{"formula": "intermetallic MgZnGa", "sg": "C2/m, No. 12", "case": "(110) face, 11.1-Å-thick slab", "xc": "SG4", "remark": "doubtful: it includes the strain energy of another functional's geometry", "surface formation energy [J/m²]": 1.10}